DFT results

| Crystal | System | Method | Remark | Result |
|---|---|---|---|---|
| amorphous oxide with a metal composition of In:Ga:Zn = 1:1:2 | O atom (neighbours Ga at 1.83 Å (which has 4 O), Zn at 1.89 Å (3 O), In at 2.11 Å (5 O); 3.67 Å from the defect) at an O vacancy (charge +2; the missing O was bonded to 1 In and 2 Zn; nearest metals Zn at 2.0 Å, Zn at 2.4 Å, In at 2.7 Å, Ga at 3.1 Å and Ga at 3.5 Å) | r2SCAN | such values missed their lab check; a learned potential made the glass | quadrupole coupling C_Q of ¹⁷O 5.37 MHz; field-gradient asymmetry η 0.36 |
| amorphous In-Ga-Zn oxide (In:Ga:Zn = 3:2:1) | O atom (bonded to 2 In, 1 Ga and 1 Zn; 3.68 Å from the defect) at interstitial H (charge +1; as a hydroxyl; nearest metals Zn at 2.4 Å, In at 2.5 Å, Zn at 2.5 Å, Ga at 2.6 Å and Zn at 2.7 Å) | r2SCAN | such values missed their lab check; a learned potential made the glass; the sign means little, as η is near 1 | quadrupole coupling C_Q of ¹⁷O -1.93 MHz; field-gradient asymmetry η 0.99 |
| amorphous oxide of In and Zn in the atomic ratio 1:3 | O atom (bonded to 1 In and 2 Zn; 2.72 Å from the defect) at interstitial H (charge +1; as a hydroxyl; nearest metals Zn at 2.2 Å, Zn at 2.5 Å, In at 2.7 Å, In at 2.8 Å and Zn at 2.8 Å) | HSE06 on r2SCAN geometries | such values missed their lab check; a learned potential made the glass | quadrupole coupling C_Q of ¹⁷O 3.65 MHz |
| amorphous oxide of In and Ga in the atomic ratio 1:1 | O atom (bonded to 1 In and 2 Ga; 3.43 Å from the defect) at an O vacancy (charge 0; the missing O was bonded to 1 In and 2 Ga; nearest metals Ga at 1.5 Å, Ga at 1.7 Å, In at 2.3 Å, In at 3.5 Å and In at 3.6 Å) | HSE06 on r2SCAN geometries | such values missed their lab check; a learned potential made the glass | quadrupole coupling C_Q of ¹⁷O -5.45 MHz |